First-principles data

InTlNSb (P3m1)
functional: r2SCAN+rVV10
remark: doubtful
mean Fermi velocity: 6.349 10⁵ m/s

EuAu<sub>2</sub>Sn (Fm-3m), biaxially strained by -2.4% in the (110) plane
functional: PBEsol
mean Fermi velocity: 3.170 10⁵ m/s
largest spin moment on one atom: 6.589 μB
energy relative to the unstrained cell: 8.697 meV/atom
mean in-plane stress, positive in tension: -2.874 GPa